r2SCAN+rVV10 gives dicobalt hexacarbonyl tert-butylacetylene adsorbed on chlorinated rutile TiO2(110), with 2.6 terminal Cl and 2.6 bridging Cl per nm² (non-dissociative adsorption, θ = 0.44 nm⁻²) a shortest bond from adsorbate O to surface Ti of 2.29 Å, a largest change in Co-C bond length on adsorption of -0.035 Å, a largest change in C-O bond length on adsorption of 0.015 Å and a largest change in Co-Co bond length on adsorption of -0.014 Å.
r2SCAN on r2SCAN+rVV10 geometries gives a surface O atom (bonded to 2 Zr, and to Si of the adsorbate; level with the adsorbate-free surface's top heavy atom) beside intact adsorbed SiH4 on clean (-111) face of ZrO2 in the monoclinic phase (adsorption density 0.75 nm⁻²) (remark: at best metastable, as a reacted form is lower) a Bader charge of O (ground state) of -1.45 e and a Bader charge of O (with the core hole, counting its charge) of -0.88 e.
ωB97M-V/C-PCM//B3LYP-D4 gives the aqueous Si(SiH3)2(OH)-GeH3 + OH⁻ reaction (Si–Ge cleavage, SiGe cluster model) (microsolvated by 3 extra waters, 1 mol/L etchant, associative route) (remark: this method missed its lab check; no saddle was found, so a constrained structure stands in for it) a Gibbs energy of the second transition state relative to the separated reactants (Si-Ge breaks, 25 °C) of -7.6 kJ/mol.
r²SCAN gives one additional F atom incorporated in an amorphous Ti42Si8N50 matrix (in one cell, at the most stable site, with nearby atoms Si 1.69, Ti 2.29, N 2.55 Å away) (remark: a most stable site has a host atom moved to another place, and a lower one may have been missed; a learned potential made the glass) a Bader charge of F of -0.90 e, a rough partial volume of F of 4.1 Å³, a change in the cell's magnetic moment on adding F of 0.46 μB and a largest displacement of a host atom (one of Ti) of 2.52 Å.
harmonic transition-state theory on r2SCAN+rVV10//rev-vdW-DF2 gives CH3NH* → CH3N* + H* on the Mo/Si-terminated (110) surface of tetragonal MoSi2 (remark: the same calculation in rev-vdW-DF2 missed its lab check on barriers) a log10 of the forward rate constant in s⁻¹ (200 °C) of 4.1, a log10 of the forward rate constant in s⁻¹ (300 °C) of 5.7, a log10 of the forward rate constant in s⁻¹ (400 °C) of 6.8 and a log10 of the backward rate constant in s⁻¹ (300 °C, per site at unit coverages) of -0.8.
DD-PBE0 on HSE06 geometries gives a C–Li defect pair (C_{Si}–Li_{i}) in α-quartz SiO2 (space group #154) (charge 0, spin 1/2, about C1 symmetry, nucleus: O with 1 C at 1.40 Å, 1 Si at 1.66 Å and 1 Li at 1.98 Å, 1.4 Å from the atom with the most spin) an isotropic ¹⁷O hyperfine coupling a of -20.6 MHz, an axial ¹⁷O hyperfine coupling b (A∥ = a + 2b) of -13.7 MHz, a quadrupole coupling eQVzz/h of ¹⁷O of -9.20 MHz and a net spin on the atom (in its Voronoi cell) of 0.067 electrons.
TASK on r2SCAN geometries predicts that hexagonal AlN (P63mc) in which Te substitutes for 1.39% of the N (dopant concentration 6.7×10²⁰ cm⁻³) (neutral-dopant supercell, cell held at the pristine r2SCAN lattice, mirror-only site symmetry, spin-orbit coupling omitted) (remark: not checked against measurements) has a calculated mean energy of the minority-spin impurity band in the gap (above the valence band edge) of 0.70 eV, a calculated bottom of the minority-spin impurity band in the gap (above the valence band edge) of 0.49 eV, a calculated top of the minority-spin impurity band in the gap (above the valence band edge) of 0.93 eV, a filling of the minority-spin impurity band in the gap of 100 %, a share on Te of the minority-spin impurity band in the gap of 40 % and a share on Te's neighbors of the minority-spin impurity band in the gap of 6 %.
r²SCAN predicts that a Ga atom (bonded to 4 O; 3.35 Å from the defect) at an O vacancy (charge 0; the missing O was bonded to 1 In and 2 Ga; nearest metals Ga at 1.3 Å, In at 1.9 Å, Ga at 2.0 Å, Zn at 3.3 Å and Ga at 3.4 Å) in a-InGaZnO (In:Ga:Zn = 1:4:1) (remark: such values missed their lab check; a learned potential made the glass) has a quadrupole coupling C_Q of ⁷¹Ga of 20.6 MHz and a field-gradient asymmetry η of 0.24.
DD-RSH-CAM predicts that S on O's site in HfO2 (space group Pca21) (on the 4a site with 3 Hf + 1 O neighbours at a mean 2.21 Å) (remark: this charge state isn't settled) has a distance from the S atom to its nearest neighbour, O (charge +6) of 1.53 Å and a displacement of the S atom from the lattice site (charge +6) of 1.43 Å.
rev-vdW-DF2 predicts that an ordered monolayer of the carboxylic acid C7HF5O2 (R-COOH → RCOO* + H*, R = pentafluorophenyl, H* on a surface anion) on unmodified WO3(001) in the monoclinic phase (3.69 molecules/nm², 2 per cell) (remark: this kind of calculation missed its lab check; protons moved, so the layer isn't quite the equation's product) has a monolayer thickness (from the uncoated surface's top atom to the molecules', not counting H) of 6.0 Å.
optB88-vdW on rev-vdW-DF2 geometries predicts that an ordered monolayer of the alcohol C4H10O (R-OH → RO* + ½ H2, R = butyl) on clean Mo(110) (remark: not checked against measurements; a small difference, which magnifies errors) has a reaction energy per added molecule (on going from 3.58 to 4.09 per nm², negative if favourable) of -1.7 eV and a reaction energy per added molecule (on going from 4.09 to 4.77 per nm², negative if favourable) of -1.6 eV.
LAK on r2SCAN geometries predicts that a Zn atom (bonded to 4 O; 3.98 Å from the defect) at an O vacancy (charge 0; the missing O was bonded to 5 Zn; nearest metals Zn at 1.9 Å, Zn at 2.0 Å, Zn at 2.1 Å, Zn at 2.4 Å and Zn at 2.6 Å) in amorphous Ga-Zn oxide (Ga:Zn = 1:5) (remark: such values missed their lab check; a learned potential made the glass; the sign means little, as η is near 1) has a quadrupole coupling C_Q of ⁶⁷Zn of 24.6 MHz.